triclinic BPO4 (P1, #1)
functional: DFT (PBEsol)
ΔE_f: -2.29 eV atom⁻¹

trigonal MnBSbO5 (P3121, #152)
functional: PBE+U
unit-cell parameter a: 6.786 Å
length of lattice vector c: 7.277 Å

Ag5AuSn2 (Pmm2), on the lattice of Ag5CuSn2
functional: rSCAN
density of electronic states g(E) within roughly 0.2 eV on either side of the Fermi level: 0.275 states/eV per atom

rhombohedral AuAg3In (R3m, #160), +1.5% biaxial strain in the (0001) plane
functional: r2SCAN meta-GGA
mean atomic volume: 18.9 Å³ per atom